Simulation summary

crystal  space group  case  method  result
monoclinic Ti(CO3)2  P2_1/c  -  Boltzmann equation in r2SCAN  average phonon broadening relative to mode frequency at 300 K from the BTE with the r2SCAN functional 8.50 %
tetragonal NaTlTe  P4/nmm  -  Boltzmann equation in r2SCAN+rVV10  average phonon broadening relative to mode frequency at 300 K from the BTE with the r2SCAN functional 8.00 %
cubic Y3In5O12  Ia-3d  -  Boltzmann equation in r2SCAN  average phonon broadening relative to mode frequency at 300 K from the BTE with the r2SCAN functional 4.90 %
tetragonal BaO2  I4/mmm  -  Boltzmann equation in r2SCAN  average phonon broadening relative to mode frequency at 300 K from the BTE with the r2SCAN functional 14.62 %
tetragonal PmCuOSe  P4/nmm  -  Boltzmann equation in r2SCAN  average phonon broadening relative to mode frequency at 300 K from the BTE with the r2SCAN functional 20.34 %
trigonal Sc4Cr2O9  P-3c1  temperature: 300  Boltzmann equation in r2SCAN  average phonon broadening relative to mode frequency at 300 K from the BTE with the r2SCAN functional 1.18 %; wave-like tunneling fraction of the lattice thermal conductivity at 300 K from the Boltzmann transport equation with r2SCAN 5.11 %
rutile TiO2  -  temperature: 300, grain: 20  Boltzmann equation in r2SCAN  average phonon broadening relative to mode frequency at 300 K from the BTE with the r2SCAN functional 20.91 %
triclinic SrAs2P  P-1  temperature: 300  Boltzmann equation in r2SCAN  average phonon broadening relative to mode frequency at 300 K from the BTE with the r2SCAN functional 1.84 %; wave-like tunneling fraction of the lattice thermal conductivity at 300 K from the Boltzmann transport equation with r2SCAN 2.78 %
orthorhombic TlBr2  Pnna  -  Boltzmann equation in r2SCAN+rVV10  average phonon broadening relative to mode frequency at 300 K from the BTE with the r2SCAN functional 16.04 %
hexagonal Hf2GaC  P6_3/mmc  temperature: 300  Boltzmann equation in r2SCAN+rVV10  average phonon broadening relative to mode frequency at 300 K from the BTE with the r2SCAN functional 1.56 %; wave-like tunneling fraction of the lattice thermal conductivity at 300 K from the Boltzmann transport equation with r2SCAN 0.85 %
monoclinic NbSbO5  C2/c  -  Boltzmann equation in r2SCAN  average phonon broadening relative to mode frequency at 300 K from the BTE with the r2SCAN functional 10.70 %
orthorhombic MnIrO4  Cmmm  temperature: 300  Boltzmann equation in r2SCAN  average phonon broadening relative to mode frequency at 300 K from the BTE with the r2SCAN functional 0.92 %; wave-like tunneling fraction of the lattice thermal conductivity at 300 K from the Boltzmann transport equation with r2SCAN 0.42 %
orthorhombic Rb3NbO4  Pnma  -  Boltzmann equation in r2SCAN  average phonon broadening relative to mode frequency at 300 K from the BTE with the r2SCAN functional 13.28 %
tetragonal Mo2O3  P4/mbm  temperature: 300, grain: 20  Boltzmann equation in r2SCAN+rVV10  average phonon broadening relative to mode frequency at 300 K from the BTE with the r2SCAN functional 1.20 %; wave-like tunneling fraction of the lattice thermal conductivity at 300 K from the Boltzmann transport equation with r2SCAN 1.77 %
orthorhombic K2PtAs2  Cmcm  -  Boltzmann equation in r2SCAN  average phonon broadening relative to mode frequency at 300 K from the BTE with the r2SCAN functional 10.83 %
monoclinic CaAl2O4  P2_1/c  temperature: 300  Boltzmann equation in r2SCAN  average phonon broadening relative to mode frequency at 300 K from the BTE with the r2SCAN functional 2.12 %; wave-like tunneling fraction of the lattice thermal conductivity at 300 K from the Boltzmann transport equation with r2SCAN 29.80 %
monoclinic Rb2WO4  C2/m  -  Boltzmann equation in r2SCAN  average phonon broadening relative to mode frequency at 300 K from the BTE with the r2SCAN functional 16.57 %
triclinic LiSmMo2O8  P1  temperature: 300  Boltzmann equation in r2SCAN  average phonon broadening relative to mode frequency at 300 K from the BTE with the r2SCAN functional 33.93 %
hexagonal W5N6  P6_3/mcm  temperature: 300, grain: 20  Boltzmann equation in r2SCAN  average phonon broadening relative to mode frequency at 300 K from the BTE with the r2SCAN functional 0.77 %; wave-like tunneling fraction of the lattice thermal conductivity at 300 K from the Boltzmann transport equation with r2SCAN 3.00 %
tetragonal Gd3AlO  P4/mbm  temperature: 300  Boltzmann equation in r2SCAN  average phonon broadening relative to mode frequency at 300 K from the BTE with the r2SCAN functional 1.83 %; wave-like tunneling fraction of the lattice thermal conductivity at 300 K from the Boltzmann transport equation with r2SCAN 2.59 %
Hg2Cd2ZnSe5  I-4m2  -  Boltzmann equation in r2SCAN+rVV10  average phonon broadening relative to mode frequency at 300 K from the BTE with the r2SCAN functional 11.62 %
Zr8O3N  P2/m  temperature: 300  Boltzmann equation in r2SCAN  average phonon broadening relative to mode frequency at 300 K from the BTE with the r2SCAN functional 0.66 %; wave-like tunneling fraction of the lattice thermal conductivity at 300 K from the Boltzmann transport equation with r2SCAN 1.08 %
triclinic AgHgF6  P-1  -  Boltzmann equation in r2SCAN  average phonon broadening relative to mode frequency at 300 K from the BTE with the r2SCAN functional 9.30 %
monoclinic In2F3  C2/m  -  Boltzmann equation in r2SCAN+rVV10  average phonon broadening relative to mode frequency at 300 K from the BTE with the r2SCAN functional 9.41 %